{"formula": "gaseous AsH2(tBu)", "case": "name: (tert-butyl)arsine", "xc": "r²SCAN-D4//ωB97X-D3(BJ)", "remark": "this method's mean absolute error is over its lab check's limit", "vertical ionisation energy (VIE) [eV]": 8.92}
{"formula": "gaseous SiMe(OEt)2", "case": "name: diethoxo(methyl)silicon", "xc": "B2GP-PLYP-D3(BJ)//ωB97X-D3(BJ)", "remark": "not checked against measurements", "vertical ionisation energy (VIE) [eV]": 7.21, "adiabatic ionization energy [eV]": 5.68, "EA_vert [eV]": 0.36, "EA_adiab [eV]": 1.06, "vertical detachment energy of the anion [eV]": 1.85}
{"formula": "gaseous MoCl(CO)5", "case": "name: pentacarbonylchloromolybdenum", "xc": "PBE0-D3(BJ)//ωB97X-D3(BJ)", "remark": "not checked against measurements", "vertical ionisation energy (VIE) [eV]": 8.25, "adiabatic ionization energy [eV]": 7.96, "EA_vert [eV]": 3.15, "EA_adiab [eV]": 3.48, "vertical detachment energy of the anion [eV]": 3.75}
{"formula": "gaseous HfMe(OMe)", "case": "name: methoxo(methyl)hafnium", "xc": "r²SCAN-D4//ωB97X-D3(BJ)", "remark": "not checked against measurements", "vertical ionisation energy (VIE) [eV]": 6.19, "adiabatic ionization energy [eV]": 5.76, "EA_vert [eV]": 0.53, "EA_adiab [eV]": 0.58, "vertical detachment energy of the anion [eV]": 0.46}
{"formula": "gaseous PCl2(OEt)", "case": "name: dichloro(ethoxy)phosphine", "xc": "r²SCAN-D4//ωB97X-D3(BJ)", "remark": "not checked against measurements", "vertical ionisation energy (VIE) [eV]": 9.77, "adiabatic ionization energy [eV]": 8.91, "EA_adiab [eV]": 1.00, "vertical detachment energy of the anion [eV]": 3.03}
{"formula": "gaseous Mo(NtBu)Br", "case": "name: bromo(tert-butylimido)molybdenum", "xc": "PBE0-D3(BJ)//ωB97X-D3(BJ)", "remark": "not checked against measurements", "vertical ionisation energy (VIE) [eV]": 7.76, "adiabatic ionization energy [eV]": 7.23, "EA_vert [eV]": 0.96, "EA_adiab [eV]": 1.05, "vertical detachment energy of the anion [eV]": 1.06}
{"formula": "gaseous SiH3Et", "case": "name: ethylsilane", "xc": "CCSD(T)//ωB97X-D3(BJ)", "remark": "not checked against measurements", "vertical ionisation energy (VIE) [eV]": 10.97, "adiabatic ionization energy [eV]": 9.83}
{"formula": "gaseous Sn(SiH3)3", "case": "name: tris(silyl)tin", "xc": "PBE0-D3(BJ)//ωB97X-D3(BJ)", "remark": "not checked against measurements", "vertical ionisation energy (VIE) [eV]": 7.42, "adiabatic ionization energy [eV]": 6.79, "EA_vert [eV]": 1.70, "EA_adiab [eV]": 2.56, "vertical detachment energy of the anion [eV]": 3.26}
{"formula": "gaseous Ru(allyl)", "case": "name: (allyl)ruthenium", "xc": "PBE0-D3(BJ)//ωB97X-D3(BJ)", "remark": "not checked against measurements", "vertical ionisation energy (VIE) [eV]": 6.57, "adiabatic ionization energy [eV]": 6.49}
{"formula": "gaseous ReMe4", "case": "name: tetramethylrhenium", "xc": "ωB97M-V//ωB97X-D3(BJ)", "vertical ionisation energy (VIE) [eV]": 6.33}
{"formula": "gaseous ZrCpF2", "case": "name: (cyclopentadienyl)difluorozirconium", "xc": "ωB97M-V//ωB97X-D3(BJ)", "remark": "not checked against measurements", "vertical ionisation energy (VIE) [eV]": 6.84, "adiabatic ionization energy [eV]": 6.76, "EA_vert [eV]": 0.32, "EA_adiab [eV]": 0.43, "vertical detachment energy of the anion [eV]": 0.49}
{"formula": "gaseous BMe3(NMe3)", "case": "name: trimethyl(trimethylamine)boron", "xc": "r²SCAN-D4//ωB97X-D3(BJ)", "remark": "not checked against measurements", "vertical ionisation energy (VIE) [eV]": 8.95, "adiabatic ionization energy [eV]": 7.88}
{"formula": "gaseous Nb(NMe2)2", "case": "name: bis(dimethylamido)niobium", "xc": "B2GP-PLYP-D3(BJ)//ωB97X-D3(BJ)", "remark": "not checked against measurements", "vertical ionisation energy (VIE) [eV]": 5.83, "adiabatic ionization energy [eV]": 5.49}
{"formula": "gaseous SiF2Cl", "case": "name: chlorodifluorosilyl radical", "xc": "PBE0-D3(BJ)//ωB97X-D3(BJ)", "remark": "not checked against measurements", "vertical ionisation energy (VIE) [eV]": 10.11, "EA_vert [eV]": 1.63, "vertical detachment energy of the anion [eV]": 3.37}
{"formula": "gaseous MnCl3", "case": "name: manganese trichloride", "xc": "B2GP-PLYP-D3(BJ)//ωB97X-D3(BJ)", "remark": "not checked against measurements; an electronic state is unsure", "vertical ionisation energy (VIE) [eV]": 11.39}
{"formula": "gaseous Rh(SiH3)(CO)4", "case": "name: tetracarbonyl(silyl)rhodium", "xc": "PBE0-D3(BJ)//ωB97X-D3(BJ)", "remark": "not checked against measurements", "vertical ionisation energy (VIE) [eV]": 8.96, "adiabatic ionization energy [eV]": 8.01, "EA_adiab [eV]": 1.08, "vertical detachment energy of the anion [eV]": 2.02}
{"formula": "gaseous Mo(CO)(CNMe)", "case": "name: carbonyl(methyl isocyanide)molybdenum", "xc": "ωB97M-V//ωB97X-D3(BJ)", "remark": "a ground state's spin is unsure", "vertical ionisation energy (VIE) [eV]": 6.35}
{"formula": "gaseous MgH(NHMe)", "case": "name: hydrido(methylamido)magnesium", "xc": "r²SCAN-D4//ωB97X-D3(BJ)", "remark": "not checked against measurements", "vertical ionisation energy (VIE) [eV]": 7.86, "adiabatic ionization energy [eV]": 7.57, "EA_adiab [eV]": 0.36, "vertical detachment energy of the anion [eV]": 0.84}
{"formula": "gaseous GeCl(OH)3", "case": "name: chlorotrihydroxygermane", "xc": "PBE0-D3(BJ)//ωB97X-D3(BJ)", "remark": "not checked against measurements", "vertical ionisation energy (VIE) [eV]": 11.49, "adiabatic ionization energy [eV]": 10.82, "EA_adiab [eV]": 0.88, "vertical detachment energy of the anion [eV]": 3.15}
{"formula": "gaseous SiH2(PH3)", "case": "name: dihydrido(phosphine)silicon", "xc": "B2GP-PLYP-D3(BJ)//ωB97X-D3(BJ)", "remark": "not checked against measurements", "vertical ionisation energy (VIE) [eV]": 7.96, "adiabatic ionization energy [eV]": 7.27, "EA_adiab [eV]": 0.04, "vertical detachment energy of the anion [eV]": 0.77}
{"formula": "gaseous GaCp", "case": "name: (cyclopentadienyl)gallium", "xc": "PBE0-D3(BJ)//ωB97X-D3(BJ)", "remark": "not checked against measurements", "vertical ionisation energy (VIE) [eV]": 8.79, "adiabatic ionization energy [eV]": 8.12}
{"formula": "gaseous AsH(NHMe)2", "case": "name: bis(methylamino)arsine", "xc": "CCSD(T)//ωB97X-D3(BJ)", "remark": "not checked against measurements", "vertical ionisation energy (VIE) [eV]": 8.59, "adiabatic ionization energy [eV]": 7.97}
{"formula": "gaseous HfCl2(NEtMe)", "case": "name: dichloro(ethylmethylamido)hafnium", "xc": "PBE0-D3(BJ)//ωB97X-D3(BJ)", "remark": "not checked against measurements", "vertical ionisation energy (VIE) [eV]": 6.95, "adiabatic ionization energy (AIE) including structural rearrangement of the cation [eV]": 6.39, "EA_vert [eV]": 0.66, "EA_adiab [eV]": 0.71, "vertical detachment energy of the anion [eV]": 0.91}
{"formula": "gaseous RuH(PF3)3", "case": "name: hydridotris(trifluorophosphine)ruthenium", "xc": "B2GP-PLYP-D3(BJ)//ωB97X-D3(BJ)", "remark": "not checked against measurements", "vertical ionisation energy (VIE) [eV]": 8.31, "adiabatic ionization energy [eV]": 7.27, "EA_vert [eV]": 2.41, "EA_adiab [eV]": 3.20, "vertical detachment energy of the anion [eV]": 4.10}